At the scalar-relativistic r2SCAN level, the isolated neutral Rh–Lu diatomic system (lowest electronic state found, spin-unrestricted) shows an expectation value of S² (0.35 Å apart) of 0.00, an expectation value of S² (0.4 Å apart) of 2.01, an expectation value of S² (0.45 Å apart) of 2.01, an expectation value of S² (0.5 Å apart) of 2.01, an expectation value of S² (0.6 Å apart) of 2.00 and an expectation value of S² (0.7 Å apart) of 2.00. At the scalar-relativistic r2SCAN level, the isolated neutral Cu–Ta diatomic system (lowest electronic state found, spin-unrestricted) shows an expectation value of S² (0.8 Å apart) of 6.02, an expectation value of S² (0.9 Å apart) of 6.03, an expectation value of S² (1 Å apart) of 6.03, an expectation value of S² (1.1 Å apart) of 6.03, an expectation value of S² (1.2 Å apart) of 6.03 and an expectation value of S² (1.3 Å apart) of 6.03. At the scalar-relativistic r2SCAN level, the isolated neutral Ge–Ba diatomic system (lowest electronic state found, spin-unrestricted) shows an expectation value of S² (2.2 Å apart) of 0.00, an expectation value of S² (2.4 Å apart) of 2.01 and an expectation value of S² (2.6 Å apart) of 2.01. At the scalar-relativistic r2SCAN level, the isolated neutral K–Re diatomic system (lowest electronic state found, spin-unrestricted) shows an expectation value of S² (1.3 Å apart) of 2.01, an expectation value of S² (1.4 Å apart) of 2.01, an expectation value of S² (1.5 Å apart) of 1.01, an expectation value of S² (1.6 Å apart) of 1.01, an expectation value of S² (1.8 Å apart) of 1.01 and an expectation value of S² (2 Å apart) of 6.06. According to scalar-relativistic r2SCAN, the isolated neutral Cl–Rh diatomic system (lowest electronic state found, spin-unrestricted) has an expectation value of S² (0.25 Å apart) of 2.02, an expectation value of S² (0.3 Å apart) of 6.02, an expectation value of S² (0.35 Å apart) of 2.20, an expectation value of S² (0.4 Å apart) of 0.00, an expectation value of S² (0.45 Å apart) of 0.00 and an expectation value of S² (0.5 Å apart) of 0.00. According to scalar-relativistic r2SCAN, an isolated pair of neutral Be and Ti atoms (lowest electronic state found, spin-unrestricted) has an expectation value of S² (1.3 Å apart) of 0.00, an expectation value of S² (1.4 Å apart) of 0.00, an expectation value of S² (1.5 Å apart) of 6.14, an expectation value of S² (1.6 Å apart) of 6.19, an expectation value of S² (1.8 Å apart) of 6.26 and an expectation value of S² (2 Å apart) of 6.28. According to scalar-relativistic r2SCAN, the isolated neutral F–Cr diatomic system (lowest electronic state found, spin-unrestricted) has an expectation value of S² (0.4 Å apart) of 0.78, an expectation value of S² (0.45 Å apart) of 0.78, an expectation value of S² (0.5 Å apart) of 0.75, an expectation value of S² (0.6 Å apart) of 0.75, an expectation value of S² (0.7 Å apart) of 0.75 and an expectation value of S² (0.8 Å apart) of 0.75. According to scalar-relativistic r2SCAN, an isolated neutral Mg–Mg atom pair (lowest electronic state found, spin-unrestricted) has an expectation value of S² (2.4 Å apart) of 0.00, an expectation value of S² (2.6 Å apart) of 0.00, an expectation value of S² (2.8 Å apart) of 0.00, an expectation value of S² (3 Å apart) of 0.00 and an expectation value of S² (3.25 Å apart) of 0.00.